Simulation summary

trigonal barium disilicide, at 2 GPa / DFT (r2SCAN) (remark: doubtful) / mean Fermi velocity 5.764 10⁵ m/s
L12 Ni3Ge (Pm-3m), -3% biaxial strain in the (111) plane / DFT (r2SCAN) / mean Fermi velocity 1.624 10⁵ m/s / energy relative to the unstrained cell 28.93 meV/atom / mean in-plane stress, positive in tension -14.97 GPa
TiRhPtAl (I-4m2) / DFT (PBEsol) / mean Fermi velocity 2.822 10⁵ m/s / shear modulus (Hill average) 84.21 GPa / Young's modulus (Hill average) 223.6 GPa / elastic constant C11 280.9 GPa / elastic constant C12 192.6 GPa / elastic constant C13 168.3 GPa
L12 NiAu₃ / WC (remark: doubtful) / mean Fermi velocity 4.335 10⁵ m/s